Simulation summary

1. RhIr2 [P-3m1]: r2SCAN intrinsic resistivity at 300 K 5.2 uOhm cm
2. Ti$_{3}$C$_{2}$Ge [P6$_{3}$/mmc], (0001) plane strained biaxially by -1.6%: r2SCAN intrinsic resistivity at 300 K 16.5 uOhm cm [observed: unstrained Ti3C2Ge (312 MAX phase, P63/mmc): resistivity 28 μΩ cm (300 K)]
3. LaInAlGe$_{2}$ [P3m1], with the lattice vectors of SrInAlGe$_{2}$: PBEsol intrinsic resistivity at 300 K 47.8 uOhm cm
4. Be [P6$_{3}$/mmc], under +3.6% shear between [0001] and [11$\bar{2}$0]: PBEsol intrinsic resistivity at 300 K 3.7 uOhm cm [observed: unstrained Be (P63/mmc): resistivity 4 μΩ cm (298 K, conductivity)]
5. Ta$_{2}$WVC$_{2}$ [Pm]: r2SCAN intrinsic resistivity at 300 K 19.3 uOhm cm
6. Lu3Zn2Ga [P4/mmm]: PBEsol intrinsic resistivity at 300 K 34.3 uOhm cm
7. rock salt ZrN, -3% strain applied along the [111] axis: r2SCAN intrinsic resistivity at 300 K 13.8 uOhm cm [observed: unstrained ZrN (fcc, Fm-3m): resistivity 21 μΩ cm]
8. SiSn [I213]: PBEsol intrinsic resistivity at 300 K 98.1 uOhm cm
9. NbMo$_{7}$ [Im$\bar{3}$m]: r2SCAN intrinsic resistivity at 300 K 4.9 uOhm cm
10. NbGe [P2$_{1}$3]: r2SCAN intrinsic resistivity at 300 K 29.0 uOhm cm
11. Ti3Ga [Pm-3n]: PBEsol intrinsic resistivity at 300 K 67.5 uOhm cm
12. ZrHf$_{3}$Al$_{2}$C$_{2}$ [P3m1]: r2SCAN intrinsic resistivity at 300 K 17.4 uOhm cm